Calculated properties

Crystal & Space group & Case & Theory & Result \\
\hline
tetragonal Al2CoRu & P4mm, No. 99 & Fe-on-Co substitution (Fe_Co) (site 3 of 3), site fraction 1/12 & r2SCAN meta-GGA & substitution energy 0.85 eV \\
orthorhombic SnAg2Pd3(0 1 0) & Cmmm, No. 65 & thickness t = 6.1 Å & r2SCAN meta-GGA & electronic DOS in a window of about ±0.2 eV centered on the Fermi energy 0.276 states/eV per atom \\
tetragonal VLaO4 & I4_1/amd, No. 141 & Au-on-vanadium substitution (Au_V), site fraction 1/6 & r2SCAN meta-GGA & net magnetic moment of the simulation cell (spin only) 2 μB; maximum atom-resolved spin moment 0.389 μB \\
tetragonal Co4Mn & I4/m, No. 87 & - & MEAM (force field) & C44 91.21 GPa; isotropic Poisson ratio (VRH) 0.327; polycrystalline longitudinal sound velocity 5.763 km s⁻¹; transverse elastic wave velocity in the polycrystal 2.921 km s⁻¹; Debye temperature Θ_D from the average sound velocity 436.3 K \\
monoclinic BaSb3 & C2/m, No. 12 & Si-on-Sb substitution (Si_Sb) (3-fold site), site fraction 1/24 & r2SCAN meta-GGA & substitution energy 0.69 eV \\
Mg2Cd2AsSe2I & P1 & - & HSE06 hybrid DFT & calculated energy band gap 2.07 eV \\
tetragonal Rb3O4F & I4/mmm, No. 139 & - & SevenNet-l3i5 (machine-learned potential) & wavenumber of the lowest-lying optical phonon at the Brillouin zone centre (negative if imaginary) 40.66 1/cm \\
rhombohedral CuPt2Co & R-3m, No. 166 & - & EAM (force field) & C44 51.69 GPa; isotropic Poisson ratio (VRH) 0.374; polycrystalline longitudinal sound velocity 4.172 km s⁻¹; transverse elastic wave velocity in the polycrystal 1.871 km s⁻¹; Debye temperature Θ_D from the average sound velocity 268.2 K \\
tetragonal AlZn3Pt4La2 & P-4m2, No. 115 & - & r²SCAN-L & electronic DOS in a window of about ±0.4 eV centered on the Fermi energy 0.596 states/eV per atom \\
triclinic Mo4WTaP6 & P1, No. 1 & - & OFR2 & electronic DOS in a window of about ±0.4 eV centered on the Fermi energy 0.449 states/eV per atom \\
Ni2PtCo3 & - & (001) slab, approximately 10 Å thick, with Ru on the outermost Co sites & r2SCAN meta-GGA & net magnetic moment μ 1.30 μ_B/atom \\
tetragonal Zr4YN4 & I4/m, No. 87 & P-on-N substitution (P_N), site fraction 1/16 & r²SCAN+D3(BJ) & electronic DOS in a window of about ±0.4 eV centered on the Fermi energy 0.336 states/eV per atom \\
hexagonal CuHf5Sb3 & P6_3/mcm, No. 193 & neutral Hf-on-Sb antisite (Hf_Sb), 36-site supercell, all Δμ = 0 relative to the elemental phases & PET-OMat-S (machine-learned potential) & formation energy 1.50 eV \\
Ba3Pd2Ga2 & Immm & (100) surface, 8.7 Å film & HSE06 hybrid DFT & calculated energy band gap 0.00 eV \\
orthorhombic ZnHgSe2(1 0 0) & Pna2_1, No. 33 & thickness t = 10.7 Å & HSE06 hybrid DFT & ionization energy 6.04 eV \\
tetragonal SnZnAg2S4 & I-42m, No. 121 & Cr-on-Ag substitution (Cr_Ag), 10% Cr doping & PBEsol+DMFT & largest local d moment surviving at long times in the paramagnet 4.685 μB; maximum short-time (τ = 0) d-shell moment 4.719 μB \\